Computed values

PBEsol gives a (100) film of intermetallic YNi2Zn4 (~10 Å thick, indexed on the ordered crystal's axes, outermost Zn replaced by Mg) a work function of 3.66 eV.

HSE06 predicts that a (100)-oriented surface of indium gallium phosphide In5GaP6 in C2 (t_film = 6.2 Å) has an ionization energy of 5.59 eV.